Relaxed structures from a DFT study of these cases:
- MoCl5 adsorbed on a full inhibitor layer of (dimethylamino)dimethyl(3,3,3-trifluoropropyl)silane (bound by SiMe2(C2H4CF3)(NMe2) + H* → SiC5H10F3* + C2H7N; 1.8 per nm²) on amorphous Al2O3 with 7.2 OH per nm²
- the reaction MoCl5 → MoCl4* + Cl* at a full inhibitor layer of (dimethylamino)dimethyl(3,3,3-trifluoropropyl)silane (bound by SiMe2(C2H4CF3)(NMe2) + H* → SiC5H10F3* + C2H7N; 1.8 per nm²) on amorphous Al2O3 with 7.2 OH per nm²
- the reaction O-H* + MoCl5 → O-MoCl4* + HCl at a full inhibitor layer of (dimethylamino)dimethyl(3,3,3-trifluoropropyl)silane (bound by SiMe2(C2H4CF3)(NMe2) + H* → SiC5H10F3* + C2H7N; 1.8 per nm²) on amorphous Al2O3 with 7.2 OH per nm²
- the reaction O-[C5H10F3Si]* + MoCl5 → O-MoCl4* + [C5H10F3Si]Cl at a full inhibitor layer of (dimethylamino)dimethyl(3,3,3-trifluoropropyl)silane (bound by SiMe2(C2H4CF3)(NMe2) + H* → SiC5H10F3* + C2H7N; 1.8 per nm²) on amorphous Al2O3 with 7.2 OH per nm²
- MoCl5 adsorbed on a full inhibitor layer of (dimethylamino)dimethyl(3,3,3-trifluoropropyl)silane (bound by SiMe2(C2H4CF3)(NMe2) + H* → SiC5H10F3* + C2H7N; 1.8 per nm²), less one molecule per cell, on amorphous Al2O3 with 7.2 OH per nm²
- the reaction O-H* + MoCl5 → O-MoCl4* + HCl at a full inhibitor layer of (dimethylamino)dimethyl(3,3,3-trifluoropropyl)silane (bound by SiMe2(C2H4CF3)(NMe2) + H* → SiC5H10F3* + C2H7N; 1.8 per nm²), less one molecule per cell, on amorphous Al2O3 with 7.2 OH per nm²
- the reaction MoCl5 → MoCl4* + Cl* at a full inhibitor layer of (dimethylamino)dimethyl(3,3,3-trifluoropropyl)silane (bound by SiMe2(C2H4CF3)(NMe2) + H* → SiC5H10F3* + C2H7N; 1.8 per nm²), less one molecule per cell, on amorphous Al2O3 with 7.2 OH per nm²
- the reaction O-[C5H10F3Si]* + MoCl5 → O-MoCl4* + [C5H10F3Si]Cl at a full inhibitor layer of (dimethylamino)dimethyl(3,3,3-trifluoropropyl)silane (bound by SiMe2(C2H4CF3)(NMe2) + H* → SiC5H10F3* + C2H7N; 1.8 per nm²), less one molecule per cell, on amorphous Al2O3 with 7.2 OH per nm²

They can include metastable forms and reference structures, such as a clean host or a free molecule. Learned potentials proposed many of the starting structures, and made any amorphous part.

A slab (Al36C5Cl5F3H23MoO61Si, net moment 1 μB), relaxed in r2SCAN+rVV10 with the first 52 atoms held:
135
Lattice="10.3634 0 0 -0.0736 10.699 0 0 0 30" pbc="T T F"
H 0.559 4.656 6
H 9.607 0.713 6.199
H 5.632 10.403 6.731
O 0.467 5.129 6.829
O 9.748 10.666 6.761
H 9.216 6.821 7.071
O 5.081 10.394 7.52
H 5.85 3.325 7.611
H 1.074 0.032 7.696
O 8.667 6.339 7.703
O 9.895 2.857 7.856
O 7.309 9.059 7.923
O 7.394 1.112 8.008
O 5.21 2.731 8.013
O 2.407 3.369 8.13
Al 9.449 4.684 8.081
Al 1.776 5.05 8.104
O 2.843 6.349 8.106
Al 8.641 10.293 8.097
O 1.708 0.529 8.281
Al 1.059 2.227 8.485
Al 5.694 1.061 8.626
O 7.882 4.029 8.639
O 9.609 8.793 8.656
Al 8.473 2.212 8.85
Al 5.698 9.097 8.78
Al 8.071 7.672 8.858
O 3.776 9.044 9.201
Al 3.864 3.176 9.336
O 0.419 4.942 9.326
O 9.387 0.712 9.424
Al 3.141 7.388 9.432
O 4.031 1.361 9.509
O 6.329 7.542 9.528
Al 2.936 10.63 9.5
O 5.972 10.427 9.972
Al 6.879 4.149 10.114
O 0.801 2.328 10.245
O 5.134 4.168 10.174
Al 10.305 8.272 10.16
O 1.593 7.613 10.329
O 9.011 7.104 10.36
O 7.605 2.534 10.503
O 2.728 4.054 10.619
Al 0.226 0.58 10.739
O 4.096 6.629 10.674
Al 0.954 4.024 10.781
O 1.936 10.629 10.955
O 7.274 5.504 11.122
Al 5.875 6.843 11.183
O 9.971 9.604 11.252
Al 4.009 4.947 11.604
Al 5.891 10.118 11.642
Al 8.884 5.934 11.711
O 10.053 4.55 11.951
Al 8.027 1.816 12.089
Al 1.999 7.264 12.075
O 9.752 1.316 12.224
O 6.378 8.45 12.198
O 4.393 10.531 12.513
O 6.884 0.562 12.574
O 2.488 5.653 12.574
O 5.233 5.974 12.615
O 0.291 7.435 12.671
Al 2.555 10.408 12.675
O 4.531 3.558 12.763
Al 10.102 9.133 12.893
O 2.749 8.539 13.046
O 7.666 3.119 13.194
O 2.321 1.422 13.335
O 8.608 5.933 13.523
O 0.894 10.22 13.533
Al 0.411 1.2 13.733
Al 3.51 2.584 13.838
Al 6.032 3.333 13.779
Al 9.642 4.368 13.817
Al 7.082 8.5 13.882
O 8.831 8.622 13.948
Al 5.385 0.229 14.036
O 0.29 2.92 14.346
Al 2.27 5.349 14.318
Al 5.153 6.132 14.319
Al 9.976 7.043 14.442
O 5.088 1.899 14.498
O 0.551 5.511 14.524
H 1.227 3.256 14.666
O 2.633 3.736 14.786
O 6.491 7.152 14.82
O 6.653 9.996 14.787
O 6.054 4.708 14.901
O 3.51 6.579 14.874
Al 2.863 8.333 14.878
O 3.943 9.882 14.948
O 9.435 0.916 14.969
Al 7.636 5.651 15.204
O 1.043 8.042 15.205
O 8.649 4.15 15.373
Al 8.068 10.64 15.691
Al 9.182 2.521 15.864
O 8.912 6.792 15.919
H 4.055 10.1 15.892
H 0.841 8.228 16.135
H 8.634 7.639 16.342
O 7.627 1.553 16.377
O 3.102 8.294 16.784
O 8.502 9.374 16.783
H 6.873 1.751 16.935
Cl 1.734 0.13 17.044
H 3.462 7.431 17.033
H 1.465 5.402 17.1
O 10.171 2.65 17.253
F 6.801 5.85 17.337
H 2.582 4.085 17.521
H 9.14 9.516 17.487
C 1.766 4.708 17.893
H 9.285 5.617 17.882
H 7.738 3.514 18.023
Cl 4.792 10.52 18.003
Si 0.287 3.688 18.408
Mo 2.759 9.392 18.499
C 6.749 5.251 18.605
F 5.537 4.681 18.661
C 9.249 4.916 18.721
H 2.134 5.304 18.733
Cl 0.727 8.233 18.728
C 7.868 4.276 18.795
Cl 3.896 7.604 19.424
F 6.774 6.264 19.466
H 9.448 5.499 19.625
H 1.64 2.207 19.813
H 7.69 3.787 19.756
C 0.68 2.713 19.946
H 10.292 1.942 20.133
Cl 2.527 10.507 20.42
H 0.758 3.341 20.836

A slab (Al36C5F3H23O61Si), relaxed in r2SCAN+rVV10 with the first 52 atoms held:
129
Lattice="10.3634 0 0 -0.0736 10.699 0 0 0 27.5" pbc="T T F"
H 0.559 4.656 6
H 9.607 0.713 6.199
H 5.632 10.403 6.731
O 0.467 5.129 6.829
O 9.748 10.666 6.761
H 9.216 6.821 7.071
O 5.081 10.394 7.52
H 5.85 3.325 7.611
H 1.074 0.032 7.696
O 8.667 6.339 7.703
O 9.895 2.857 7.856
O 7.309 9.059 7.923
O 7.394 1.112 8.008
O 5.21 2.731 8.013
O 2.407 3.369 8.13
Al 9.449 4.684 8.081
Al 1.776 5.05 8.104
O 2.843 6.349 8.106
Al 8.641 10.293 8.097
O 1.708 0.529 8.281
Al 1.059 2.227 8.485
Al 5.694 1.061 8.626
O 7.882 4.029 8.639
O 9.609 8.793 8.656
Al 8.473 2.212 8.85
Al 5.698 9.097 8.78
Al 8.071 7.672 8.858
O 3.776 9.044 9.201
Al 3.864 3.176 9.336
O 0.419 4.942 9.326
O 9.387 0.712 9.424
Al 3.141 7.388 9.432
O 4.031 1.361 9.509
O 6.329 7.542 9.528
Al 2.936 10.63 9.5
O 5.972 10.427 9.972
Al 6.879 4.149 10.114
O 0.801 2.328 10.245
O 5.134 4.168 10.174
Al 10.305 8.272 10.16
O 1.593 7.613 10.329
O 9.011 7.104 10.36
O 7.605 2.534 10.503
O 2.728 4.054 10.619
Al 0.226 0.58 10.739
O 4.096 6.629 10.674
Al 0.954 4.024 10.781
O 1.936 10.629 10.955
O 7.274 5.504 11.122
Al 5.875 6.843 11.183
O 9.971 9.604 11.252
Al 4.009 4.947 11.604
Al 5.894 10.125 11.643
Al 8.889 5.938 11.709
O 10.048 4.545 11.951
Al 8.031 1.816 12.083
Al 1.991 7.263 12.081
O 9.755 1.322 12.222
O 6.372 8.449 12.192
O 4.393 10.538 12.502
O 6.896 0.562 12.57
O 2.475 5.644 12.567
O 5.234 5.966 12.618
O 0.266 7.421 12.659
Al 2.557 10.388 12.686
O 4.525 3.551 12.756
Al 10.095 9.124 12.895
O 2.743 8.527 13.058
O 7.672 3.123 13.189
O 2.317 1.419 13.335
O 8.599 5.929 13.522
O 0.889 10.215 13.526
Al 0.417 1.195 13.721
Al 3.505 2.584 13.832
Al 6.031 3.34 13.755
Al 9.635 4.358 13.807
Al 7.063 8.495 13.873
Al 5.342 0.227 14.047
O 8.813 8.63 13.959
Al 2.26 5.347 14.312
Al 5.133 6.13 14.325
O 0.28 2.91 14.355
Al 9.962 7.032 14.447
O 5.097 1.914 14.507
O 0.538 5.498 14.522
H 1.227 3.253 14.665
O 2.614 3.726 14.783
O 6.484 7.144 14.815
O 6.623 9.99 14.777
O 6.048 4.701 14.895
O 3.494 6.554 14.872
Al 2.855 8.32 14.929
O 3.891 9.982 14.912
O 9.459 0.891 14.971
Al 7.627 5.64 15.171
O 0.996 8.031 15.164
O 8.644 4.144 15.37
Al 8.054 10.641 15.642
Al 9.188 2.51 15.835
O 8.889 6.77 15.93
H 3.906 10.023 15.887
H 0.865 8.301 16.082
O 7.605 1.56 16.332
H 8.603 7.612 16.346
H 6.719 1.881 16.507
O 3.015 8.583 16.691
O 8.471 9.408 16.79
H 1.393 5.331 17.176
O 10.133 2.582 17.264
H 3.137 7.824 17.26
F 6.75 5.82 17.386
H 2.518 4.049 17.641
H 8.892 9.65 17.616
H 9.189 5.523 17.919
H 7.659 3.411 18.005
C 1.674 4.652 17.987
Si 0.198 3.602 18.45
F 5.435 4.521 18.525
C 6.632 5.13 18.584
C 7.762 4.166 18.787
C 9.142 4.817 18.753
H 2.012 5.257 18.833
F 6.558 6.076 19.525
H 7.567 3.661 19.737
H 9.312 5.394 19.667
H 1.366 1.901 19.812
C 0.551 2.607 19.99
H 10.04 2.024 20.29
H 0.836 3.242 20.832

A slab (Al36C5Cl5F3H23MoO61Si, net moment 1 μB), relaxed in r2SCAN+rVV10 with the first 52 atoms held:
135
Lattice="10.3634 0 0 -0.0736 10.699 0 0 0 30" pbc="T T F"
H 0.559 4.656 6
H 9.607 0.713 6.199
H 5.632 10.403 6.731
O 0.467 5.129 6.829
O 9.748 10.666 6.761
H 9.216 6.821 7.071
O 5.081 10.394 7.52
H 5.85 3.325 7.611
H 1.074 0.032 7.696
O 8.667 6.339 7.703
O 9.895 2.857 7.856
O 7.309 9.059 7.923
O 7.394 1.112 8.008
O 5.21 2.731 8.013
O 2.407 3.369 8.13
Al 9.449 4.684 8.081
Al 1.776 5.05 8.104
O 2.843 6.349 8.106
Al 8.641 10.293 8.097
O 1.708 0.529 8.281
Al 1.059 2.227 8.485
Al 5.694 1.061 8.626
O 7.882 4.029 8.639
O 9.609 8.793 8.656
Al 8.473 2.212 8.85
Al 5.698 9.097 8.78
Al 8.071 7.672 8.858
O 3.776 9.044 9.201
Al 3.864 3.176 9.336
O 0.419 4.942 9.326
O 9.387 0.712 9.424
Al 3.141 7.388 9.432
O 4.031 1.361 9.509
O 6.329 7.542 9.528
Al 2.936 10.63 9.5
O 5.972 10.427 9.972
Al 6.879 4.149 10.114
O 0.801 2.328 10.245
O 5.134 4.168 10.174
Al 10.305 8.272 10.16
O 1.593 7.613 10.329
O 9.011 7.104 10.36
O 7.605 2.534 10.503
O 2.728 4.054 10.619
Al 0.226 0.58 10.739
O 4.096 6.629 10.674
Al 0.954 4.024 10.781
O 1.936 10.629 10.955
O 7.274 5.504 11.122
Al 5.875 6.843 11.183
O 9.971 9.604 11.252
Al 4.009 4.947 11.604
Al 5.899 10.14 11.645
Al 8.887 5.928 11.706
O 10.027 4.526 11.939
Al 8.04 1.828 12.086
Al 2.01 7.259 12.066
O 9.756 1.316 12.223
O 6.378 8.46 12.185
O 4.398 10.54 12.508
O 6.896 0.586 12.567
O 2.48 5.642 12.563
O 5.235 5.978 12.621
O 0.272 7.415 12.625
Al 2.561 10.393 12.685
O 4.547 3.559 12.762
Al 10.102 9.121 12.895
O 2.749 8.53 13.041
O 7.718 3.14 13.219
O 2.316 1.419 13.332
O 8.592 5.921 13.528
O 0.892 10.209 13.536
Al 0.407 1.183 13.725
Al 3.511 2.586 13.825
Al 6.048 3.342 13.787
Al 9.547 4.311 13.805
Al 7.072 8.494 13.855
O 8.824 8.612 13.961
Al 5.334 0.231 14.058
Al 2.26 5.332 14.306
Al 5.151 6.138 14.329
Al 9.99 6.974 14.346
O 0.245 2.886 14.357
O 5.098 1.914 14.501
O 0.53 5.44 14.482
H 1.174 3.244 14.656
O 2.617 3.716 14.781
O 6.512 7.153 14.813
O 6.631 9.998 14.763
O 6.046 4.708 14.919
O 3.5 6.554 14.863
Al 2.849 8.309 14.908
O 3.88 9.975 14.911
O 9.417 0.86 14.964
O 0.995 7.983 15.103
Al 7.595 5.639 15.322
O 8.638 4.126 15.443
Al 8.039 10.619 15.673
Al 9.224 2.486 15.897
O 8.994 6.79 15.885
H 3.836 10.074 15.879
H 0.895 8.234 16.033
H 8.649 8.413 16.327
O 7.692 1.487 16.48
H 9.454 6.416 16.648
O 2.897 8.594 16.671
O 8.376 9.246 16.785
H 7.067 1.695 17.177
H 3.03 1.944 17.166
O 10.31 2.505 17.2
H 2.549 4.737 17.249
H 0.873 5.285 17.305
H 2.999 7.852 17.268
Cl 6.906 6.184 17.736
C 1.646 4.748 17.864
Cl 5.614 9.209 17.851
C 2.559 1.845 18.15
Si 1.086 2.989 18.243
H 2.269 0.8 18.288
Mo 7.597 8.489 18.647
H 1.862 5.315 18.773
Cl 9.707 7.573 18.831
H 3.312 2.092 18.903
H 8.651 3.298 19.207
Cl 8.222 10.487 19.522
H 9.472 4.772 19.701
C 0.301 2.958 19.95
C 9.338 3.715 19.949
H 0.13 1.917 20.243
Cl 6.861 7.736 20.633
H 0.98 3.388 20.693
F 7.445 4.344 21.211
C 8.617 3.675 21.268
F 8.327 2.413 21.65
F 9.338 4.23 22.262

A slab (Al36C5Cl5F3H23MoO61Si, net moment 1 μB), relaxed in r2SCAN+rVV10 with the first 52 atoms held:
135
Lattice="10.3634 0 0 -0.0736 10.699 0 0 0 30" pbc="T T F"
H 0.559 4.656 6
H 9.607 0.713 6.199
H 5.632 10.403 6.731
O 0.467 5.129 6.829
O 9.748 10.666 6.761
H 9.216 6.821 7.071
O 5.081 10.394 7.52
H 5.85 3.325 7.611
H 1.074 0.032 7.696
O 8.667 6.339 7.703
O 9.895 2.857 7.856
O 7.309 9.059 7.923
O 7.394 1.112 8.008
O 5.21 2.731 8.013
O 2.407 3.369 8.13
Al 9.449 4.684 8.081
Al 1.776 5.05 8.104
O 2.843 6.349 8.106
Al 8.641 10.293 8.097
O 1.708 0.529 8.281
Al 1.059 2.227 8.485
Al 5.694 1.061 8.626
O 7.882 4.029 8.639
O 9.609 8.793 8.656
Al 8.473 2.212 8.85
Al 5.698 9.097 8.78
Al 8.071 7.672 8.858
O 3.776 9.044 9.201
Al 3.864 3.176 9.336
O 0.419 4.942 9.326
O 9.387 0.712 9.424
Al 3.141 7.388 9.432
O 4.031 1.361 9.509
O 6.329 7.542 9.528
Al 2.936 10.63 9.5
O 5.972 10.427 9.972
Al 6.879 4.149 10.114
O 0.801 2.328 10.245
O 5.134 4.168 10.174
Al 10.305 8.272 10.16
O 1.593 7.613 10.329
O 9.011 7.104 10.36
O 7.605 2.534 10.503
O 2.728 4.054 10.619
Al 0.226 0.58 10.739
O 4.096 6.629 10.674
Al 0.954 4.024 10.781
O 1.936 10.629 10.955
O 7.274 5.504 11.122
Al 5.875 6.843 11.183
O 9.971 9.604 11.252
Al 4.009 4.947 11.604
Al 5.901 10.138 11.646
Al 8.887 5.927 11.705
O 10.028 4.523 11.939
Al 8.04 1.828 12.086
Al 2.009 7.261 12.065
O 9.756 1.316 12.225
O 6.379 8.459 12.188
O 4.4 10.539 12.508
O 6.899 0.584 12.568
O 2.479 5.645 12.56
O 5.234 5.981 12.623
O 0.272 7.416 12.622
Al 2.562 10.395 12.685
O 4.549 3.558 12.757
Al 10.104 9.121 12.896
O 2.749 8.532 13.039
O 7.718 3.14 13.218
O 2.316 1.422 13.333
O 8.593 5.924 13.521
O 0.893 10.212 13.536
Al 0.408 1.185 13.727
Al 3.513 2.588 13.821
Al 6.049 3.344 13.785
Al 9.538 4.314 13.807
Al 7.073 8.488 13.86
O 8.825 8.615 13.965
Al 5.338 0.231 14.058
Al 2.257 5.336 14.301
Al 5.15 6.138 14.332
Al 9.981 6.97 14.339
O 0.241 2.887 14.361
O 5.098 1.914 14.498
O 0.528 5.439 14.487
H 1.168 3.248 14.654
O 2.621 3.722 14.774
O 6.51 7.152 14.826
O 6.633 9.996 14.767
O 6.037 4.705 14.919
O 3.497 6.56 14.865
Al 2.841 8.313 14.905
O 3.876 9.977 14.911
O 9.427 0.859 14.977
O 0.987 7.984 15.091
O 8.631 4.124 15.442
Al 7.58 5.632 15.369
Al 8.045 10.615 15.676
Al 9.222 2.49 15.906
O 9.002 6.786 15.889
H 3.811 10.102 15.874
H 0.884 8.248 16.017
H 8.669 8.414 16.336
O 7.694 1.482 16.484
H 9.484 6.377 16.619
O 2.861 8.608 16.67
O 8.381 9.242 16.796
H 2.956 1.761 16.98
H 2.423 4.607 17.083
H 7.078 1.693 17.188
O 10.285 2.55 17.225
H 2.954 7.865 17.267
Cl 6.925 6.065 17.708
Cl 5.588 9.031 17.757
H 1.038 5.308 17.943
H 2.144 0.562 18.004
C 2.512 1.591 17.967
C 1.837 4.564 18.004
Si 1.146 2.837 18.244
Mo 7.569 8.444 18.633
H 3.309 1.691 18.709
H 2.495 4.849 18.83
Cl 9.671 7.54 18.849
H 8.941 3.68 19.363
Cl 8.083 10.459 19.517
C 0.435 2.718 19.979
H 0.042 1.706 20.122
C 9.678 3.74 20.169
H 10.067 4.762 20.171
Cl 6.805 7.66 20.596
H 1.21 2.866 20.737
F 8.297 2.373 21.522
C 8.916 3.573 21.453
F 7.955 4.513 21.585
F 9.709 3.665 22.538

A slab (Al36C5F3H23O61Si), relaxed in r2SCAN+rVV10 with the first 52 atoms held:
129
Lattice="10.3634 0 0 -0.0736 10.699 0 0 0 27.5" pbc="T T F"
H 0.559 4.656 6
H 9.607 0.713 6.199
H 5.632 10.403 6.731
O 0.467 5.129 6.829
O 9.748 10.666 6.761
H 9.216 6.821 7.071
O 5.081 10.394 7.52
H 5.85 3.325 7.611
H 1.074 0.032 7.696
O 8.667 6.339 7.703
O 9.895 2.857 7.856
O 7.309 9.059 7.923
O 7.394 1.112 8.008
O 5.21 2.731 8.013
O 2.407 3.369 8.13
Al 9.449 4.684 8.081
Al 1.776 5.05 8.104
O 2.843 6.349 8.106
Al 8.641 10.293 8.097
O 1.708 0.529 8.281
Al 1.059 2.227 8.485
Al 5.694 1.061 8.626
O 7.882 4.029 8.639
O 9.609 8.793 8.656
Al 8.473 2.212 8.85
Al 5.698 9.097 8.78
Al 8.071 7.672 8.858
O 3.776 9.044 9.201
Al 3.864 3.176 9.336
O 0.419 4.942 9.326
O 9.387 0.712 9.424
Al 3.141 7.388 9.432
O 4.031 1.361 9.509
O 6.329 7.542 9.528
Al 2.936 10.63 9.5
O 5.972 10.427 9.972
Al 6.879 4.149 10.114
O 0.801 2.328 10.245
O 5.134 4.168 10.174
Al 10.305 8.272 10.16
O 1.593 7.613 10.329
O 9.011 7.104 10.36
O 7.605 2.534 10.503
O 2.728 4.054 10.619
Al 0.226 0.58 10.739
O 4.096 6.629 10.674
Al 0.954 4.024 10.781
O 1.936 10.629 10.955
O 7.274 5.504 11.122
Al 5.875 6.843 11.183
O 9.971 9.604 11.252
Al 4.009 4.947 11.604
Al 5.895 10.122 11.642
Al 8.888 5.937 11.707
O 10.05 4.547 11.953
Al 8.024 1.818 12.086
Al 1.988 7.264 12.082
O 9.751 1.329 12.21
O 6.375 8.445 12.192
O 4.393 10.533 12.497
O 6.894 0.56 12.573
O 2.474 5.647 12.569
O 5.233 5.974 12.622
O 0.262 7.424 12.661
Al 2.559 10.391 12.686
O 4.52 3.565 12.767
Al 10.092 9.128 12.898
O 2.74 8.526 13.059
O 7.659 3.122 13.192
O 2.312 1.427 13.321
O 8.601 5.929 13.522
O 0.889 10.219 13.525
Al 0.414 1.2 13.704
Al 3.497 2.589 13.832
Al 6.024 3.333 13.776
Al 9.648 4.36 13.808
Al 7.058 8.489 13.874
Al 5.339 0.231 14.043
O 8.809 8.637 13.967
Al 2.262 5.348 14.313
Al 5.132 6.131 14.328
O 0.283 2.907 14.353
Al 9.962 7.035 14.445
O 5.079 1.911 14.498
O 0.541 5.504 14.528
H 1.227 3.249 14.675
O 2.612 3.73 14.794
O 6.485 7.14 14.827
O 6.609 9.981 14.774
O 9.424 0.889 14.915
O 6.047 4.705 14.91
O 3.492 6.559 14.88
Al 2.848 8.327 14.929
O 3.871 9.996 14.9
Al 7.633 5.629 15.16
O 0.988 8.041 15.165
O 8.657 4.138 15.365
Al 8.052 10.626 15.624
Al 9.183 2.493 15.819
O 8.885 6.768 15.926
H 3.876 10.053 15.873
H 0.833 8.343 16.069
O 7.625 1.541 16.318
H 8.601 7.61 16.341
O 3.01 8.611 16.691
O 8.492 9.406 16.784
H 6.905 1.834 16.876
O 10.194 2.532 17.196
H 3.153 7.867 17.273
H 9.551 5.044 17.572
F 7.058 5.48 17.571
H 8.726 9.674 17.673
F 7.461 3.486 18.34
H 2.525 3.095 18.504
C 7.724 4.794 18.567
C 9.186 5.108 18.598
H 2.316 1.349 18.658
Si 0.142 2.518 18.776
H 9.251 6.157 18.899
C 1.977 2.316 19.041
H 10.023 0.147 19.25
H 8.538 1.113 19.395
C 9.975 4.184 19.537
C 9.61 1.096 19.608
F 7.09 5.115 19.704
H 0.531 4.71 19.812
H 2.253 2.373 20.097
H 9.431 4.041 20.476
H 9.734 1.11 20.694

A slab (Al36C5Cl5F3H23MoO61Si, net moment 1 μB), relaxed in r2SCAN+rVV10 with the first 52 atoms held:
135
Lattice="10.3634 0 0 -0.0736 10.699 0 0 0 30" pbc="T T F"
H 0.559 4.656 6
H 9.607 0.713 6.199
H 5.632 10.403 6.731
O 0.467 5.129 6.829
O 9.748 10.666 6.761
H 9.216 6.821 7.071
O 5.081 10.394 7.52
H 5.85 3.325 7.611
H 1.074 0.032 7.696
O 8.667 6.339 7.703
O 9.895 2.857 7.856
O 7.309 9.059 7.923
O 7.394 1.112 8.008
O 5.21 2.731 8.013
O 2.407 3.369 8.13
Al 9.449 4.684 8.081
Al 1.776 5.05 8.104
O 2.843 6.349 8.106
Al 8.641 10.293 8.097
O 1.708 0.529 8.281
Al 1.059 2.227 8.485
Al 5.694 1.061 8.626
O 7.882 4.029 8.639
O 9.609 8.793 8.656
Al 8.473 2.212 8.85
Al 5.698 9.097 8.78
Al 8.071 7.672 8.858
O 3.776 9.044 9.201
Al 3.864 3.176 9.336
O 0.419 4.942 9.326
O 9.387 0.712 9.424
Al 3.141 7.388 9.432
O 4.031 1.361 9.509
O 6.329 7.542 9.528
Al 2.936 10.63 9.5
O 5.972 10.427 9.972
Al 6.879 4.149 10.114
O 0.801 2.328 10.245
O 5.134 4.168 10.174
Al 10.305 8.272 10.16
O 1.593 7.613 10.329
O 9.011 7.104 10.36
O 7.605 2.534 10.503
O 2.728 4.054 10.619
Al 0.226 0.58 10.739
O 4.096 6.629 10.674
Al 0.954 4.024 10.781
O 1.936 10.629 10.955
O 7.274 5.504 11.122
Al 5.875 6.843 11.183
O 9.971 9.604 11.252
Al 4.009 4.947 11.604
Al 5.895 10.109 11.636
Al 8.885 5.931 11.718
O 10.061 4.55 11.962
Al 8.024 1.821 12.094
Al 1.998 7.25 12.067
O 9.751 1.32 12.227
O 6.39 8.446 12.194
O 4.397 10.532 12.498
O 6.881 0.557 12.577
O 2.492 5.647 12.587
O 5.236 5.979 12.615
O 0.292 7.437 12.667
Al 2.557 10.421 12.673
O 4.53 3.561 12.758
Al 10.113 9.135 12.89
O 2.754 8.545 13.004
O 7.652 3.113 13.197
O 2.315 1.434 13.324
O 8.62 5.94 13.532
O 0.892 10.231 13.547
Al 0.399 1.217 13.745
Al 3.506 2.591 13.831
Al 6.025 3.336 13.783
Al 9.672 4.384 13.842
Al 7.093 8.492 13.877
Al 5.403 0.245 14.002
O 8.844 8.637 13.957
Al 2.288 5.356 14.347
Al 5.162 6.138 14.319
O 0.307 2.928 14.383
O 5.075 1.896 14.486
O 0.571 5.539 14.53
Al 9.989 7.056 14.454
H 1.245 3.26 14.694
O 2.656 3.742 14.802
O 3.519 6.615 14.848
O 6.501 7.154 14.824
Al 2.883 8.322 14.813
O 6.628 9.977 14.776
O 6.055 4.713 14.895
O 3.888 9.894 14.92
O 9.406 0.939 14.97
Al 7.638 5.657 15.22
O 1.075 8.088 15.207
O 8.661 4.162 15.377
Al 8.032 10.654 15.673
H 0.749 8.754 15.833
H 3.933 10.241 15.83
Al 9.103 2.523 15.913
O 8.926 6.807 15.919
O 7.523 1.558 16.293
H 8.649 7.65 16.346
O 8.495 9.4 16.772
H 6.841 1.763 16.935
O 3.172 8.318 16.865
Cl 1.434 0.171 17.015
F 6.907 5.736 17.273
O 9.927 2.583 17.407
H 9.129 9.566 17.476
Cl 2.017 5.229 17.633
H 9.335 5.152 17.675
Cl 4.5 0.297 17.903
F 7.073 3.715 18.069
H 1.516 6.324 18.106
Mo 2.736 9.368 18.126
C 7.368 4.99 18.38
C 8.817 5.241 18.631
H 8.884 6.288 18.942
Cl 0.726 8.398 18.899
Si 9.853 2.546 19.028
H 1.973 2.485 19.24
H 8.824 0.299 19.279
H 7.562 1.532 19.333
F 6.569 5.347 19.379
C 8.586 1.306 19.634
C 9.421 4.287 19.665
C 1.129 2.082 19.804
H 1.244 0.997 19.876
H -0.004 4.738 20
Cl 3.672 8.791 20.125
H 8.787 4.231 20.557
H 8.6 1.264 20.727
H 1.188 2.477 20.822
